HSE06 predicts that Cs2MgH4 [I4/mmm] has a calculated bandgap of 4.00 eV.
r²SCAN predicts that CaInSeS [R3m] has a volume per atom of 24.7 Å3/atom.
rVV10 predicts that Ge2PtSe6 [C2/m] has a volume per atom of 23.0 Å3/atom.
PBEsol gives Zn4SSe2Te [P-4m2] an elastic modulus C13 of 51.38 GPa, an elastic modulus C33 of 84.65 GPa, an elastic modulus C44 of 37.80 GPa, a Poisson's ratio (Hill) of 0.306, a longitudinal sound velocity vl (polycrystalline) of 4.386 km/s and a speed of sound (shear waves, polycrystal) of 2.320 km/s.